{"compound": "BH adlayer on the Mo(111) surface", "system": "surface cell area 1.2 nm²", "method": "rev-vdW-DF2", "remark": "at best metastable in rev-vdW-DF2; a forced packing, past saturation", "Φ at 23.3 adsorbates per nm² [eV]": 4.53, "mean net charge per adsorbate from Bader analysis, coverage 23.3 per nm² [e]": -0.25}